Simulation summary

According to DFT-HSE06, K2MoCl6 (space group C2/m, #12) has a calculated Eg (direct) of 1.67 eV.

According to r²SCAN+rVV10, K3Re2NCl10 (space group I4/mmm, #139) has an energy above the convex hull of 2 meV per atom, an atomization energy per atom of 3.75 eV atom⁻¹, a ρ_calc of 3.45 g/cm3 and a SOC-corrected formation energy of -1.449 eV atom⁻¹.

According to DFT-r2SCAN, LuGaO3 (space group P6_3cm, #185) has an electron effective mass for density of states calculations of 0.37 m0, a 300 K effective density of conduction-band states NC of 5.7e+18 cm^-3, a CB1–CB2 separation of 1.07 eV, a hole effective mass mh* of 5.8 m0, a hole DOS effective mass of 11 m0 and an effective density of states in the valence band at room temperature of 9.3e+20 cm^-3.

At the DFT-r2SCAN level, VNiB (space group Cmcm) (remark: metallic, and in good metals electrons carry most of the heat) shows a B/G of 1.60, a P-wave velocity VP of 8.25 km/s, a transverse wave speed cT of 4.82 km/s, a mean sound velocity vm of 5.34 km/s, a Debye temperature θD of 752 K and a theoretical minimum κL of 2.2 W/(m·K).

At the r²SCAN+rVV10 shifted to the HSE06 gap level, C9H5O5Re (space group P-1, #2) shows a refractive index in the long-wavelength limit of 1.89, a high-frequency relative permittivity of 3.57, a refractive index n (λ = 589 nm) of 1.95, a long-wavelength birefringence of 0.071, a refractive-index anisotropy at 589 nm of 0.082 and an Abbe no. of 21.

At the DFT-r2SCAN level, SrMg4Pd2 (space group P4_2/mnm, #136) shows an EFG Vzz (Sr) of 2.27 ×10²¹ V/m², a Sr-site field-gradient asymmetry parameter of 0.02, a Sr NQCC (absolute value) of 16.8 MHz, a max. NQR freq. (Sr) of 2.79 MHz, an EFG Vzz (Mg) of 1.37 ×10²¹ V/m² and a Mg-site field-gradient asymmetry parameter of 0.45.

According to r²SCAN+rVV10, BPS4 (space group I222, #23) has an effective mass of electrons of 1.00 m0.

According to r²SCAN+rVV10, the 119Sn Mössbauer spectrum of Ag2Sn3Se4 (space group C2/m, #12) has an average isomer shift relative to CaSnO3 or SnO2 of 3.66 mm/s.

At the DFT-r2SCAN level, ullmannite-type PdSbS (space group P213) shows a CIELAB lightness L* of 70, a CIELAB a* (+ red, − green) of 8, a colour coordinate b* of -1 and a C*ab of 8.

At the r²SCAN+rVV10 level, Au2InGaTe4 (space group I-42m, #121) shows a calculated VBM–CBM gap of 0.00 eV.

At the r²SCAN+rVV10 level, Sn3SbAs2 (space group Fmm2, #42) shows a reflectance (λ = 450 nm) of 70 %, a reflectance (λ = 550 nm) of 68 %, a reflectance (λ = 633 nm) of 63 % and a reflectance (λ = 650 nm) of 62 %.

According to r²SCAN+U, Ac2MgVO6 (space group R-3, #148) has an electron occupation of the 2p subshell per oxygen atom of 4.9 and a normalized first moment of the occupied O 2p projected density of states about the VBM of -3.41 eV.